Calculations on substitutional magnesium complexed with substitutional germanium in carbon (C) (Fd-3m, cubic) (total magnetic moment 0 μB for q = 0 and 1 μB for q = -1) with r2SCAN (remark: it has rearranged away from the named sites) yield a generalized coordinate change ΔQ, charge states 0/-1 of 2.05 amu^½ Å and a largest atom displacement on changing charge state, 0/-1 of 0.36 Å.
Calculations on a cobalt substitutional on indium in bixbyite indium sesquioxide (In site surrounded by 6 O atoms averaging 2.18 Å away, m_tot(q = 0) = 4 μB, m_tot(q = -1) = 3 μB) with HSE06 yield a generalized coordinate change ΔQ, charge states 0/-1 of 1.54 amu^½ Å and a largest atom displacement on changing charge state, 0/-1 of 0.16 Å.
With DD-r²SCAN, we obtain for a technetium substitutional on titanium in rutile (titania) (total magnetic moment 3 μB for q = 0 and 2 μB for q = -1) (remark: depends on the cell's size) a generalized coordinate change ΔQ, charge states 0/-1 of 2.14 amu^½ Å and a largest atom displacement on changing charge state, 0/-1 of 0.15 Å.
Calculations on a hydrogen interstitial complexed with a copper substitutional on zinc in zincite (zinc(II) oxide) (total magnetic moment 1 μB for q = +1 and 0 μB for q = 0) with HISS yield a generalized coordinate change ΔQ, charge states +1/0 of 2.66 amu^½ Å and a largest atom displacement on changing charge state, +1/0 of 0.27 Å.
Calculations on substitutional iridium in diamond cubic elemental silicon (total magnetic moment 1 μB for q = 0 and 0 μB for q = -1) with HSE06 yield a generalized coordinate change ΔQ, charge states 0/-1 of 2.17 amu^½ Å and a largest atom displacement on changing charge state, 0/-1 of 0.11 Å.
Calculations on an iron substitutional on silicon in 4H-carborundum (P6_3mc, hexagonal) (h configuration on the Si sublattice, M(q = 0) = 4 μ_B, M(q = -1) = 5 μ_B) with r2SCAN yield a generalized coordinate change ΔQ, charge states 0/-1 of 0.70 amu^½ Å and a largest atom displacement on changing charge state, 0/-1 of 0.06 Å.
With HISS, we obtain for a hydrogen interstitial complexed with an oxygen substitutional on nitrogen in wurtzite gallium(III) nitride (total magnetic moment 0 μB for q = +2 and 1 μB for q = +1, metastable configuration at q = +2) (remark: one charge is never the lowest (negative U); the pair isn't bound at some charges) a generalized coordinate change ΔQ, charge states +2/+1 of 4.03 amu^½ Å and a largest atom displacement on changing charge state, +2/+1 of 0.42 Å.
With r2SCAN, we obtain for a selenium substitutional on oxygen in baddeleyite (zirconium oxide) (O site, CN = 3 (Zr), d_avg = 2.09 Å, M = 0 μB (q = +4), 1 μB (q = +3), metastable at q = +4) (remark: it has rearranged away from the named sites; one charge is never the lowest (negative U)) a generalized coordinate change ΔQ, charge states +4/+3 of 4.64 amu^½ Å and a largest atom displacement on changing charge state, +4/+3 of 0.49 Å.
With r2SCAN, we obtain for a hydrogen interstitial complexed with a titanium substitutional on aluminum in wurtzite aluminium nitride (P6_3mc, hexagonal) (total magnetic moment 0 μB for q = +2 and 1 μB for q = +1, metastable configuration at q = +1) (remark: one charge is never the lowest (negative U); the pair isn't bound at some charges) a generalized coordinate change ΔQ, charge states +2/+1 of 1.13 amu^½ Å and a largest atom displacement on changing charge state, +2/+1 of 0.11 Å.
With HISS, we obtain for a magnesium substitutional on aluminum in rhombohedral lanthanum aluminum oxide (R-3c, rhombohedral) (total magnetic moment 2 μB for q = +1 and 1 μB for q = 0) a generalized coordinate change ΔQ, charge states +1/0 of 2.96 amu^½ Å and a largest atom displacement on changing charge state, +1/0 of 0.21 Å.
Calculations on a bismuth substitutional on gallium in beta-gallia (Ga site surrounded by 6 O atoms averaging 2.00 Å away, m_tot(q = +2) = 0 μB, m_tot(q = +1) = 1 μB) with HSE06 yield a generalized coordinate change ΔQ, charge states +2/+1 of 2.10 amu^½ Å and a largest atom displacement on changing charge state, +2/+1 of 0.16 Å.
With DD-r²SCAN, we obtain for a tellurium substitutional on oxygen in α-aluminium oxide (R-3c, rhombohedral) (total magnetic moment 1 μB for q = +1 and 0 μB for q = 0) a generalized coordinate change ΔQ, charge states +1/0 of 2.64 amu^½ Å and a largest atom displacement on changing charge state, +1/0 of 0.19 Å.
With HSE06, we obtain for C on O's site next to La on Hf's site in monoclinic HfO2 (P21/c) (on the O site with 3 Hf neighbours at a mean 2.08 Å, net spin 2 μB at charge +1 and 1 μB at charge 0, in a metastable form at charge 0) (remark: it has rearranged away from the named sites; one charge is never the lowest (negative U)) a generalized coordinate change ΔQ, charge states +1/0 of 3.41 amu^½ Å and a largest atom displacement on changing charge state, +1/0 of 0.17 Å.
Calculations on Sn on Hf's site in HfSiO4 (I41/amd) (net spin 1 μB at charge -1 and 0 μB at charge -2) with r2SCAN (remark: one charge is never the lowest (negative U)) yield a generalized coordinate change ΔQ, charge states -1/-2 of 2.06 amu^½ Å and a largest atom displacement on changing charge state, -1/-2 of 0.12 Å.
Calculations on a phosphorus substitutional on silicon complexed with a germanium substitutional on silicon in beta-trisilicon tetranitride (P6_3/m, hexagonal) (total magnetic moment 0 μB for q = +1 and 1 μB for q = 0) with r2SCAN (remark: one charge is never the lowest (negative U)) yield a generalized coordinate change ΔQ, charge states +1/0 of 2.44 amu^½ Å and a largest atom displacement on changing charge state, +1/0 of 0.22 Å.
With HISS, we obtain for a zirconium substitutional on silicon complexed with a sulfur substitutional on oxygen in α-quartz silicon dioxide (P3_221, trigonal) (total magnetic moment 1 μB for q = -1 and 0 μB for q = -2) (remark: it has rearranged away from the named sites) a generalized coordinate change ΔQ, charge states -1/-2 of 10.44 amu^½ Å and a largest atom displacement on changing charge state, -1/-2 of 0.88 Å.
Calculations on Cr on Si's site in Si2N2O (Cmc21) (net spin 3 μB at charge -1 and 4 μB at charge -2) with r2SCAN yield a generalized coordinate change ΔQ, charge states -1/-2 of 1.76 amu^½ Å and a largest atom displacement on changing charge state, -1/-2 of 0.19 Å.
Calculations on a V_As centre in the near-interface region of Al2O3 on cation-terminated In0.5Ga0.5As(001) (4.9 Å from interface 1 toward the In0.5Ga0.5As bulk, top cation-terminated (001) In0.5Ga0.5As/Al2O3 boundary, bonds to 2 Ga + 2 In) with HSE06 (remark: one site in one model; one charge is only metastable; the defect moves or rebonds away from this site; this method missed its lab check; includes rebonding) yield an offset ΔQ of the potential energy minima in the configuration coordinate diagram, -1/-3 of 14.2 amu^½ Å.
Calculations on a missing gallium atom complexed with arsenic on the gallium site in zincblende gallium(III) arsenide (F-43m, cubic) (total magnetic moment 2 μB for q = +1 and 1 μB for q = 0) with HSE06 (remark: the same atoms are lower as another defect; the spin is unsure) yield a generalized coordinate change ΔQ, charge states +1/0 of 3.03 amu^½ Å and a largest atom displacement on changing charge state, +1/0 of 0.13 Å.